Calculated properties

C1 O8 Rb3 V1 (Cm), holes / r2SCAN + spin-orbit coupling (remark: The holes are so heavy that they may hop rather than move in bands, which the calculation assumes) / Seebeck coefficient at 300 K and a carrier concentration of 1e+18 cm⁻³: 780 μV/K / Seebeck coefficient at 300 K and a carrier concentration of 1e+19 cm⁻³: 581 μV/K / Seebeck coefficient at 300 K and a carrier concentration of 1e+20 cm⁻³: 382 μV/K / Seebeck coefficient at 300 K and a carrier concentration of 1e+21 cm⁻³: 177 μV/K
P7 Pb1 (P21/c), conduction-band electrons / r2SCAN + spin-orbit coupling (remark: The undoped crystal's own electrons and holes change the coefficient by 10 μV/K or more up to 10¹⁹ per cm³ at 900 K, and the second set's often at heavier doping and lower temperature too. Those values hang on the gap, and on giving electrons and holes the same relaxation time. r2SCAN usually makes a gap too narrow. HSE06 gives these bands a gap of 1.21 eV) / Seebeck coefficient at 300 K and a carrier concentration of 1e+18 cm⁻³: -548 μV/K / Seebeck coefficient at 300 K and a carrier concentration of 1e+19 cm⁻³: -352 μV/K / Seebeck coefficient at 300 K and a carrier concentration of 1e+20 cm⁻³: -175 μV/K / Seebeck coefficient at 300 K and a carrier concentration of 1e+21 cm⁻³: -46 μV/K